First-principles data

InI (Pm-3m, No. 221) was studied in HSEsol, where its calculated band gap Eg equals 0.96 eV.
Fe4ZrYSi4 (P4/mmm, No. 123) was studied in r²SCAN, where its calculated band gap Eg equals 0.00 eV.